Computed values

We ran HSE06 on r²SCAN geometries on an O atom (bonded to 1 Ga and 2 Zn; 2.66 Å from the defect) at interstitial H (charge -1; as a hydroxyl; nearest metals Zn at 2.5 Å, Ga at 2.5 Å, In at 2.6 Å, Zn at 2.6 Å and Zn at 2.9 Å) in amorphous phase of In-Ga-Zn-O with 1:3:6 cation stoichiometry (remark: such values missed their lab check; a learned potential made the glass; metals trap two of the electrons, and in HSE06 such forms are almost never as stable as charge +1; includes a lasting rearrangement of the glass) and found that its ¹⁷O C_Q is 4.75 MHz.
When the reaction Ni(NO)* → Ni* + NO* on Ni-terminated δ-Ni2Si(100) (axes b < a < c) is calculated with rev-vdW-DF2 (remark: this method missed its lab check; an earlier saddle may be higher), the activation barrier relative to the adsorbed reactant is 0.39 eV.